crystal; symmetry; system; theory; remark; result
HfO2; Pca21; W on Hf's site, net spin 0 μB at charge +2 and 1 μB at charge +1; r²SCAN; such energies were too low in their lab check; "vertical emission energy for radiative electron capture at charge state +2 1.66 eV; Franck-Condon photoionization energy for electron release from charge +1 3.44 eV; vertical PL energy, valence band hole captured by the defect at q = +1 1.50 eV; vertical photoionization energy for hole emission from charge state +2 3.28 eV"
GaN; -; vacancy–indium defect pair (VGa–InGa), net spin moment: 2 μB for charge -1, 1 μB for charge -2, metastable defect configuration for charge -2; r²SCAN; such energies were too low in their lab check; "vertical emission energy for radiative electron capture at charge state -1 0.60 eV; Franck-Condon photoionization energy for electron release from charge -2 1.34 eV; vertical PL energy, valence band hole captured by the defect at q = -2 1.03 eV; vertical photoionization energy for hole emission from charge state -1 1.76 eV"
monoclinic Ga2O3; -; rhodium-on-gallium substitution (RhGa), Ga site in a shell of 6 O, mean radius 2.00 Å, charge states +1 and 0 with net moments of 1 μB and 0 μB respectively; HISS; such values missed their lab check; "vertical emission energy for radiative electron capture at charge state +1 2.69 eV; Franck-Condon photoionization energy for electron release from charge 0 4.36 eV"
monoclinic ZrO2; -; niobium-on-zirconium substitution (NbZr), spin-polarized, total moment 1 μB at charge state 0 and 2 μB at charge state -1; HSE; "the host also self-traps holes; such energies were too low in their lab check"; vertical PL energy, valence band hole captured by the defect at q = -1 3.58 eV